Calculated properties

Bi6VO12 (R-3, no. 148) | r2SCAN | heat of formation: -1.43 eV per atom
Hf2Al4C5(0001) surface (R-3m, no. 166), Al-terminated, with C beneath | r2SCAN | work function Φ: 4.14 eV
Pb0.745Ba0.255S (Fm-3m), random alloy | r²SCAN+rVV10 | alloy mixing energy E_mix: 10.0 meV atom⁻¹ | symmetric Margules parameter W: 0.105 eV per shared site | crystal density: 6.60 g/cm3 | excess volume relative to Vegard's law: 0.4 %
Cu2Cd0.083Zn0.917GeSe4 (I-42m), random alloy | r2SCAN | heat of formation: -0.43 eV per atom
Ti5TaC5(001) surface (C2/m, no. 12), terminated by half a plane of Ti, with TiC beneath | r2SCAN | direction-averaged surface stress (tensile positive): 0.8 N/m
Al3.5Bi0.5C3 (R-3m, no. 166), statistically disordered mixed crystal | r2SCAN (remark: The cell didn't keep the structure that is given, since its atoms moved up to 0.9 Å from their sites, so its values are those of a distorted form) | heat of formation: 0.14 eV per atom
V0.75Fe0.25 (Im-3m, no. 229), statistically disordered mixed crystal | r2SCAN | mean nearest-neighbour V–V distance: 2.56 Å | mean nearest-neighbour V–Fe distance: 2.53 Å | mean nearest-neighbour Fe–Fe distance: 2.54 Å
BaGaSbO5(100) surface (C2/c, no. 15), O-terminated, with O and BaGaSbO beneath, from the bulk band edges | HSE06 | valence band maximum below the vacuum level: 7.49 eV